Computed values

Q: What does r2SCAN+rVV10 give for Sr5Ti4O13:La,Al (RP structure, 2 La_Sr and 2 Al_Ti per 2 f.u.) (lowest arrangement found, stress-free, space group P-1) (remark: not checked against measurements; its symmetry isn't settled)?
A: The ECoN(La) is 11.6, the largest lanthanum shift from the ideal position is 0.00 Å, the average Ti–ligand bond length is 1.946 Å, the minimum first-shell bond length R_min of Ti is 1.894 Å, the ECoN(Ti) is 6 and the largest titanium shift from the ideal position is 0.05 Å.

Q: What does r2SCAN+rVV10 give for t-phase HfO2 (space group P42/nmc) with 6.25 cation% La and 6.25 cation% V (stress-free, one quasi-random Hf28La2V2O64 cell) (remark: the tetragonal cell is distorted, and is tetragonal only on average)?
A: The ECN of La is 7.7, the mean bond distance of La to its bonded neighbours is 2.417 Å, the ECN of Hf is 6.5, the mean bond distance of Hf to its bonded neighbours is 2.132 Å, the ECN of V is 4.0 and the mean bond distance of V to its bonded neighbours is 1.741 Å.